Calculated properties

compound; symmetry; method; maximum electromechanical coupling coefficient k_t² [%]; maximum longitudinal piezoelectric coefficient d33 [pC/N]; maximum longitudinal piezoelectric constant e33 [C/m²]; maximum effective transverse piezoelectric coefficient e31,f [C/m²]; maximum longitudinal piezoelectric voltage coefficient [mV m/N]; maximum piezoelectric energy-harvesting FOM (e31,f)²/(ε_0ε_r) [GPa]
SiO2 (silica); #217; DFT-r2SCAN; 1.0; 2.8; 0.11; 0.10; 100.8; 0.4